1. Mg4CuO5 (I4/mmm), +2% biaxial strain in the (001) plane: LDA mean density of states in a window of roughly ±0.2 eV centred on EF 0.303 states/eV per atom, elastic strain energy 7.021 meV per atom, average in-plane stress (σxx + σyy)/2 (tensile > 0) 5.819 GPa